{"formula": "gaseous RuH(CH3O)Cl2(CO)2", "xc": "ωB97M-V//ωB97X-D3(BJ)", "ground-state spin multiplicity": 1}
{"formula": "hydroxylated α-Al2O3(0001), with 15.3 bridging OH per nm²", "case": "band of the Al-O stretch of OH bonded to two Al (3 modes per cell) at the reacting site after the step O-SiMe3* + Al2Me6 → O-Al2Me5* + SiMe4 (earlier: SiMe3(NMe2) binds at O-H and loses NMe2 as HNMe2), 1.4 nm² cell", "xc": "rev-vdW-DF2", "remark": "not checked against measurements; the product may have lower forms; less sure, as it couples to atoms that were held", "infrared intensity (per cell, field normal to the surface) [km/mol]": 50}